Mo(acac)2(ads) on Mo(321), acac: acetylacetonate by RPBE//rev-vdW-DF2 (remark: the same calculation in rev-vdW-DF2 missed its lab check) → formation energy relative to Mo(s), CH4(g), H2O(g) and H2(g) 10.62 eV
gaseous SiH3(OAc), name: (acetato)silane by r2SCAN-D4//ωB97X-D3(BJ) (remark: not checked against measurements) → ionization energy without geometry relaxation 10.39 eV, adiabatic IP (cation fragments into a weakly bound complex) 9.72 eV